| crystal | symmetry | theory | remark | formation enthalpy [eV/atom] |
|---|---|---|---|---|
| TaPt2Pd | Pmmn | LDA | doubtful: it includes the strain energy of another functional's geometry | -0.71 |
| ordered InAs0.5Sb0.5 | I-42d | HSE06 | doubtful: it includes the strain energy of another functional's geometry | -0.29 |
| Cd5HgS2Se4 | P1 | BLYP | doubtful: it includes the strain energy of another functional's geometry | -0.62 |
| SrMg5Se5S | Cm | SCAN+rVV10 | doubtful: it includes the strain energy of another functional's geometry | -1.58 |